Simulation summary

- CCl3F3Si [C2/m], +1.6% uniaxial strain along [100]: rVV10 calculated minimum direct band gap 5.780 eV
- Al3N2As [Cmc21], +0.75% biaxial strain in the (001) plane: DD-r2SCANH calculated minimum direct band gap 3.311 eV
- CSe2 [Pbcn]: HSE06+D3 calculated minimum direct band gap 3.171 eV, directional harmonic mean hole mass ⟨1/m_h*⟩⁻¹ 0.959 m₀
- chloranil (C6Cl4O2), +1.5% biaxial strain in the (001) plane: DSH calculated minimum direct band gap 4.475 eV